DFT results

* Zn<sub>3</sub>Hg<sub>2</sub>S<sub>4</sub>Te (Imm2, #44): mBEEF computed band gap 0.2 eV
* MoNi7 (P-6m2), +1% biaxial strain in the (0001) plane: HSE12s computed band gap 0.0 eV
* Mg<sub>2</sub>CdSnSe<sub>4</sub> (Pmm2, #25): HLE17 computed band gap 0.0 eV
* ZrGa2F8 (C2/m): DFT-HSE06 computed band gap 5.3 eV
* Al<sub>5</sub>P<sub>3</sub>As<sub>2</sub> (C2, #5), lattice fixed to that of Ga<sub>5</sub>P<sub>3</sub>As<sub>2</sub>: DFT-PBEsol computed band gap 1.3 eV
* PbSnTe<sub>2</sub> (P4/mmm, #123): DFT-PBEsol computed band gap 0.0 eV
* B3AlAs4 (Amm2): B3LYP computed band gap 1.9 eV
* ZrVS<sub>3</sub>Se (Pm, #6): DFT-r2SCAN computed band gap 0.0 eV
* LaNi<sub>3</sub>PtIn<sub>6</sub> (Amm2, #38): r²SCAN+rVV10 computed band gap 0.0 eV
* 1T-TaS2 (P-3m1): DFT-HSE06 computed band gap 0.0 eV
* KLuO2 (P63/mmc), at 10 GPa: DFT-r2SCAN computed band gap 4.3 eV
* Sr<sub>3</sub>FeBi<sub>2</sub>O<sub>9</sub> (P-3m1, #164): DFT-HSE06 computed band gap 0.0 eV